lithium tantalate (LiTaO$_3$) [P6$_3$22, No. 182]; PBE0@PBE; calculated lowest direct band-gap energy E$_{dir}$ 5.945 eV [experiment: LiTaO3 (R3c): smallest direct gap 4.9 eV (298 K)]
calcium nitride hydride (Ca$_2$NH) [R$\bar{3}$m, No. 166]; vdW-DF2; calculated lowest direct band-gap energy E$_{dir}$ 2.048 eV